{"compound": "Sn on Ga's site with added H near the interface of amorphous SiO2 on β-Ga2O3(-201)", "system": "β-Ga₂O₃, d = 2.6 Å from interface 1", "method": "r2SCAN meta-GGA", "remark": "one site in one model; includes a wider rearrangement of the stack; not checked against measurements", "binding energy (positive if bound) relative to interstitial H 5.2 Å into the β-Ga2O3 (Fermi level at the CBM of β-Ga2O3) [eV]": 0.17}